[RPBE] MnRh2ZnSb [P3m1], (0001) surface: ΔE_O (RPBE) = 0.37 eV, RPBE-calculated adsorption energy E_ads for CO = -1.52 eV, DFT-RPBE adsorption energy of atomic oxygen minus that of CO = 1.89 eV
[a calculation of effective masses (r2SCAN on HSE06's structure, without spin-orbit coupling)] orthorhombic beryllium silicon nitride [Pna2₁]: m*_DOS,e = 0.78 m_0, density of states effective mass of holes mdh = 2.20 m_0, avg. mh* = 1.50 m_0, minimum CB to CB+1 separation ΔE_min around the CBM = 0.22 eV, effective electron mass mn* in the direction of lowest mass = 0.36 m_0, maximum directional electron effective mass = 0.59 m_0
[r2SCAN meta-GGA] Ga₄KNa₃Te₈ [P2₁]: bulk modulus B = 20 GPa
[r2SCAN meta-GGA] Ag₈Ir₈O₂₇ [Pm], neutral O monovacancy (VO): change in total supercell magnetisation on introducing a vacancy = 1.39 Bohr magnetons
[r2SCAN+U] CrGe₇Ni₈O₄₈Te₈ [P1]: total magnetic moment per atom = 0.0 μ_B/atom
[HSE06 hybrid DFT] monoclinic lanthanum orthovanadate: theoretical minimum vertical gap between the valence and conduction bands = 5.25 eV
[r2SCAN meta-GGA] CuNaO [I4/mmm]: shear modulus = 24 GPa, modulus of elasticity = 64 GPa
[r2SCAN meta-GGA] B2 MoTa: enthalpy of formation = -0.2 eV atom⁻¹